Simulation summary

Formula & Symmetry & System & Functional & Remark & Result \\
\hline
monoclinic hafnium oxide & - & W–vacancy complex (W$_\text{Hf}$–V$_\text{Hf}$), net spin moment: 0 μB for charge -2, 1 μB for charge -3 & DD-r2SCAN & such values missed their lab check & vertical transition energy for radiative electron capture, initial charge state -2 1.30 eV; vertical absorption energy for exciting an electron from the defect at charge -3 to the conduction band 3.32 eV \\
reaction Hf(N(CH3)2)3(Cp)* → Hf(N(CH3)2)3* + (Cp)* on Si-terminated HfSi(210) (axes b < c < a) & - & - & RPBE//rev-vdW-DF2 & DFT didn't follow the whole path; the reactant is unbound in this method, so this means little & E$_a$ from the adsorbed reactant 0.61 eV \\
Si0.5Ge0.5(100)-(2×1), with one Cl on each dimer atom & - & F atom (bonded to Si of the surface) of reacted NF3 (split into FN (on Ge and Si), F (on Si) and F (on Ge)), coverage 0.82 per nm² & r2SCAN ΔSCF on r2SCAN+rVV10 geometries & one random arrangement of the alloy; other products may be lower & binding energy E$_b$ of the fluorine 1s level with respect to the vacuum level of the surface without adsorbates (calibrated to one measured line) 691.55 eV \\
the reaction Si2H6* → SiH3SiH2* + H* on Si-terminated C54-TiSi2(111) precovered with 3.9 (Cp) per nm² & - & 1.82 nm² cell & r2SCAN+rVV10//rev-vdW-DF2 & the same calculation in rev-vdW-DF2 missed its lab check on clean surfaces' barriers; the layer has a lower arrangement that the search missed; the saddle has no imaginary mode on a rigid slab; getting through the layer probably has a higher barrier; it binds differently on the clean surface; the clean surface's cell may differ in width & change in transition-state energy from the clean surface, with both energies relative to the gas 0.95 eV \\
Si self-diffusion along the Σ9 (221)[1-10] symmetric tilt grain boundary in diamond-cubic Si & - & q = 0 & HSE06 & not checked against measurements; not relaxed in its magnetic state & activation energy in the easiest direction minus the bulk value -1.00 eV \\
surface step Rh(acac)3* → Rh(acac)2* + acac* on a slab of Rh(211) carrying 0.6 preadsorbed CH$_3$ per nm² & - & 1.78 nm² cell, acac: acetylacetonate & RPBE//rev-vdW-DF2 & DFT didn't follow the whole path & E$_a$ from the adsorbed reactant 1.53 eV \\
Ti–O bond cleavage in TiF$_3$-OTi(OH)$_3$ (a cluster model of TiO$_2$) by HF$_2$⁻ in aqueous solution & - & pathway with the entering group first bound to the metal, at 1 M etchant with 3 more explicit waters & LC-ωPBE-D3(BJ)/SMD//B3LYP-D4 & this method missed its lab check; the change with temperature is unreliable; the metal has fewer neighbors than in many solids, so may react far more easily than its film; the metal may hold too few waters; ωB97M-V's barriers on metals are below measured ones; forms with a further bridge, which can be much lower, were left out & decadic logarithm of the Eyring–Polanyi rate per bond in s⁻¹ at 80 °C with etchant at 1 mol dm⁻³ 4.0 \\
LiRh$_3$ & Imm2, #44 & - & RPBE + Boltzmann transport & the same calculation in r2SCAN missed its lab check & electrical resistivity due to phonon scattering at 373 K, current along a 11.3 uOhm cm; ρ$_{ph}$ along the b axis at 373 K 27.5 uOhm cm; c-axis phonon-limited resistivity at 373 K 17.9 uOhm cm; orientationally averaged phonon-limited resistivity at 373 K 16.6 uOhm cm \\
a-In-Zn-O (cation ratio In:Zn = 5:1) & - & O atom (bonded to 4 In; 2.80 Å from the defect) at an O vacancy holding one H (charge +1; as H on metal; the missing O was bonded to 2 In and 1 Zn; nearest metals Zn at 1.9 Å, In at 2.2 Å, In at 2.5 Å, Zn at 3.2 Å and In at 3.2 Å) & r²SCAN & such values missed their lab check; a learned potential made the glass & ¹⁷O QCC (C_Q) 2.42 MHz; quadrupolar asymmetry 0.57 \\
clean Ru(0001) surface & - & band of the symmetric Ru-F stretch of F bonded to three Ru (one mode per cell) at the reacting site after the step WF6 → WF5* + F*, simulation cell of 1.0 nm² & rev-vdW-DF2 & not checked against measurements; the product may have lower forms & infrared band strength per cell for out-of-plane polarisation 5.1 km/mol \\
ordered Hf$_{0.5}$Zr$_{0.5}$O$_2$ & Pc, #7 & Ga–W complex (Ga$_\text{Hf}$–W$_\text{Hf}$), atomically ordered alloy, global-minimum geometry for each charge state q & DD-r2SCAN & not checked against measurements & (0/−1) thermodynamic transition level above the valence band edge 4.10 eV; pressure coefficient of the (0/-1) charge transition level with respect to the valence band edge 14 meV/GPa; pressure dependence of the (0/-1) level depth below E$_C$, d(E$_C$ − E$_T$)/dP 0 meV/GPa \\
In-Ga-Zn oxide (amorphous, 1:4:1 metal atomic ratio) & - & O atom (neighbours Ga at 1.87 Å (which has 4 O), Zn at 1.93 Å (4 O), In at 2.23 Å (6 O); 1.43 Å from the defect) at an O vacancy (charge +2; the missing O was bonded to 2 Ga and 1 Zn; nearest metals Zn at 2.0 Å, Ga at 2.3 Å, Ga at 2.6 Å, In at 3.0 Å and Ga at 3.7 Å) & r2SCAN with half a core hole & such values missed their lab check; a learned potential made the glass; includes a lasting rearrangement of the glass & ΔE$_{onset}$ (O K-edge XAS, relative to the same atom without the defect) 0.31 eV; O K-edge absorption centroid shift relative to the same atom without the defect -0.65 eV \\
Li-P codoped zincblende GaN with 12.5% and 12.5% of the cations replaced, respectively & - & cell and ions relaxed to zero stress, single Ga$_{36}$Li$_6$P$_6$N$_{48}$ SQS cell & HSE06 on r2SCAN+rVV10 geometries & this method missed its lab check & calculated band-gap energy (counting any defect levels) 2.19 eV \\
a-Si$_2$N$_2$O with 1.7 NH$_2$/nm², 3.4 OH/nm² and 3.4 NH/nm² & - & O atom (bonded to N of the surface) of reacted O2 (split into O (on N) and O (on Si)), coverage 0.85 × 10¹⁴ cm⁻² & r2SCAN on r2SCAN+rVV10 geometries & one small patch, and a learned potential made the glass; the surface is metastable, as it has a lower form; other products may be lower; less sure, as electrons probably drifted into a level that the hole pulls down & O Bader charge (core-hole state, incl. hole charge) -0.27 e; extra electrons in the adsorbate's Bader volumes with the core hole relative to the ground state (overestimate of charge transfer) 0.83 \\
rhodium aluminide & Pm-3m, #221 & Cd diffusion by exchange with a vacancy, on the Al sublattice, in a pair with one Al vacancy & RPBE on r2SCAN geometries & not checked against measurements; activation energies built on it missed their lab check & activation energy for migration in three dimensions 1.93 eV; energy of the highest solute–vacancy exchange transition state above the lowest-energy solute–vacancy pair 1.93 eV \\
decomposition of surface-bound HCOOH to surface-bound HCOO and H on Mo(110) with 1.8 coadsorbed CH$_2$CHCHCH$_2$ per nm² & - & A = 1.12 nm² & RPBE//rev-vdW-DF2 & the layer has a lower arrangement that the search missed & E$_a$ from the adsorbed reactant 0.54 eV; activation energy of the reverse reaction from the separately adsorbed products 1.82 eV; change in transition-state energy from the clean surface, with both energies relative to the gas 0.08 eV \\
N on O's site near the interface of amorphous SiO2 on amorphous InGaZnO4 & - & 6.5 Å into the amorphous InGaZnO4 from interface 1, at a site bonded to 1 Ga + 1 In + 1 Zn & r²SCAN & one site in one model; a metastable level in HSE06; the glass itself may hold the carrier; includes a wider rearrangement of the stack; not converged with the cell's size; an unsure charge correction; the same calculation in HSE06 missed its lab check & (+3/+2) charge transition level above the VBM of amorphous InGaZnO$_4$ 1.06 eV \\
In-Ga-Zn oxide (amorphous, 5:1:6 metal atomic ratio) & - & O atom (neighbours Zn at 1.89 Å (which has 4 O), Ga at 1.95 Å (5 O), In at 2.14 Å (5 O); 2.35 Å from the defect) at interstitial H (charge -1; as H on metal; nearest metals Zn at 1.6 Å, In at 2.0 Å, Zn at 2.4 Å, Zn at 2.6 Å and Zn at 3.2 Å) & LAK ΔSCF on r2SCAN geometries & not checked against measurements; a learned potential made the glass; usually not the lowest form at this charge; includes a lasting rearrangement of the glass; without the cell's charged background, about 0.2 eV higher per unit of positive charge & O 1s binding energy relative to the average for oxygen in the defect-free film -0.68 eV \\
Cu substituting for Mo at the coincidence interface of tetragonal MoSi2(110) with N-terminated TiN(111) & - & substituting on the most compressed Mo site, one solute atom per 0.71 nm², matched at 4:9 surface cells, rotated by 0.1°, TiN strained by 0.9% and 0.6% & r²SCAN & not checked against measurements; an idealized interface, with no sites tried inside the TiN & energy change on moving the solute from a substitutional site in bulk MoSi$_2$ to the segregation site -0.82 eV \\
gas-phase dissociation W(CO)4(NMe3) → W(CO)4 + NMe3 & - & - & PBE0-D3(BJ)//ωB97X-D3(BJ) & not checked against measurements & BDE(0 K) 1.73 eV \\
an adlayer of atomic N on Al/Cu-terminated θ-CuAl2(101) & - & 1.41 nm² cell & optB88-vdW//rev-vdW-DF2 & not checked against measurements; the surface itself rearranges; lies above a mixture of thinner and denser layers in rev-vdW-DF2 & average formation energy per adsorbed species at 8.5 per square nanometre, relative to N$_2$ in the gas phase -1.16 eV \\
organosilicate glass (SiCOH) with one methyl group to each Si (modelled as Si22C22O33H66) & - & reaction Si-CH3 + CH3OH → Si-OCH3 + CH4 of one molecule with one Si-CH3 bond, at one 1.85 Å bond picked for a low transition state, with the attacked Si bonded to 2 O and 2 C, and the leaving C to 3 H and 1 Si at angles of 111°, 111° and 112° to the bond, before the molecule comes & r2SCAN+rVV10 & the glass is a bond-switching model & q$_{Bader}$(attacked Si) 3.04 e; Bader charge q(C) of the leaving atom -0.73 e \\
amorphous InGaZnO$_4$ quenched at 270 K/ps & - & O vacancy holding one H (charge 0; as H on metal; the missing O was bonded to 2 In, 1 Ga and 1 Zn; nearest metals Ga at 1.8 Å, Zn at 2.0 Å, In at 2.3 Å, In at 3.6 Å and In at 3.7 Å) & LAK on r2SCAN geometries & not checked against measurements; a learned potential made the glass; this form is never the stable one in HSE06 & standard deviation of the full EPR spectrum due to In, Ga and H hyperfine splittings 655.7 mT; rms width of the whole ESR spectrum from In, Ga and H hyperfine coupling with the dominant nucleus omitted 11.3 mT; spin-density participation ratio normalised to a cell of about 170 atoms 0.032 \\
transfer of a CH$_3$CH(CH$_2$)CH$_3$ ligand from adsorbed Al(CH$_3$CH(CH$_2$)CH$_3$)2(EtCp) to the Al/Ir-terminated IrAl(110) surface, leaving Al(CH$_3$CH(CH$_2$)CH$_3$)(EtCp)* & - & - & r2SCAN+rVV10//rev-vdW-DF2 & the same calculation in rev-vdW-DF2 missed its lab check; an adsorbate's ring lies on the surface, and has nearly left its metal; only an estimate, as no saddle converged & E$_a$ from the adsorbed reactant 0.56 eV \\
AlP (F-43m) at a substitutional C doping level of 7.6×10²⁰ cm⁻³ (Al-site dopant fraction x = 3.12%) & - & without spin-orbit coupling, periodic arrangement of neutral dopant atoms, undoped bulk r2SCAN cell dimensions & r²SCAN & not checked against measurements & calculated average minority-spin in-gap impurity band energy relative to the VBM 1.76 eV; calculated minority-spin in-gap impurity band minimum (energy above the VBM) 1.47 eV; calculated energy above E$_v$ of the top of the minority-spin impurity band in the band gap 1.85 eV; electron filling of the in-gap impurity band (minority spin) 11 %; C-projected weight of the in-gap impurity band (minority spin) 22 %; total projected weight on C's neighbors of the in-gap impurity states in the minority spin channel 38 % \\
atomic boron incorporated interstitially just below the Sc-terminated (010) facet of ScSi & - & b > a > c, B at 1.7 atoms nm⁻², most stable site, depth 2.15 to 4.3 Å & rev-vdW-DF2 & - & Δz of B from the topmost clean-surface atoms (positive outward) -3.29 angstrom; closest boron–silicon contact distance 2.10 angstrom; closest boron–scandium contact distance 2.26 angstrom; q$_{Bader}$(B) -1.59 e \\
gas-phase protolysis Ni(EtCp)2 + HCOOH → Ni(EtCp)(HCOO) + EtCpH & - & EtCpH: 1-ethylcyclopentadiene & ωB97M-V//ωB97X-D3(BJ) & this method missed its lab check on activation energies & enthalpy of activation at 298 K (triplet pathway, from separated reactants) 62.0 kJ/mol \\
zero-bias MIM junction of FE Hf$_{0.5}$Zr$_{0.5}$O$_2$(001) (Pca2_1) with W(110) on both sides & - & N = 8 cation planes, ordered alloy, bcc W electrodes strained to the film, abrupt, single domain, P zero in cubic fluorite, top interface with a complete V outermost cation layer and 1/2 added O per outermost cation, P pointing toward the bottom interface & r2SCAN+rVV10 & not checked against measurements; sensitive to spin & out-of-plane electric field E$_z$ inside the film (negative if antiparallel to P) -0.1 MV/cm \\
P on Si's site with added H near the interface of HfO2/SiO2 on Si(001) & - & 7.2 Å into the Si from interface 1, the upper (001) face of Si against SiO2 & r²SCAN & one site in one model; the passivant doesn't stay bonded at the defect; not checked against measurements & energy gained on binding H from an interstitial site 6.5 Å deep in the Si (positive if bound), with E$_F$ at the Si valence-band maximum -0.30 eV; energy released on capture of an interstitial H atom from 6.5 Å inside the Si with the Fermi level midway between the VBM and CBM of Si 0.25 eV; binding energy E$_b$ vs. H_i located 6.5 Å into the Si (E$_F$ at the Si CBM, positive = bound) 0.62 eV \\
non-crystalline SiC hydrogenated to 42 at.% H (cell formula Si$_{40}$C$_{44}$H$_{60}$) & - & reaction Si-Si + CH3OH → Si-OCH3 + H-Si of one molecule with one Si-Si bond, at one representative 2.47 Å bond, attacked Si coordinated to 3 C and 1 Si, leaving Si coordinated to 3 C and 1 Si at 94°, 119° and 126° to that bond & transition-state theory on r2SCAN+rVV10 & not checked against measurements; the glass is a bond-switching model; may be several orders of magnitude too high; no tunnelling or back reaction & log10 of the first-order rate constant in s⁻¹ at 25 °C for a molecule adjacent to the bond -0.1; log10 of the number of reactions per bond per second at 25 °C when equilibrated with the gas at 1 bar -45.0 \\
the aqueous equilibrium [Te(C6H5O7)(OH)4]⁻ ⇌ [TeO(C6H5O7)(OH)3]²⁻ + H⁺ & - & ligand, in any protonation state: citrate & LC-ωPBE-D3(BJ)/SMD//B3LYP-D4 with no outer waters and a literature proton hydration energy & the same calculation in ωB97M-V/SMD missed its lab check; the method's mean absolute error on like measurements is 4.1 log units & acid dissociation constant (pKa) at 25 °C 5.0 \\
GaF$_3$(s) & R-3c & etch reaction GaF3(s) + 2 CH3CN(g) → GaF3(CH3CN)2(g) & HSE06-D3(BJ)//r2SCAN+rVV10 & only r2SCAN+rVV10 has a lab check's verdict & energy of the overall reaction per atom removed 0.95 eV \\